Simulation summary

BaPtSi (P213, #198) by PBEsol → density 8.27 g/cm³, states at Fermi level 0.23 per eV per atom
ordered OsGe0.25Si0.75 (R3, #146) by r²SCAN → volume 13.8 Å³/atom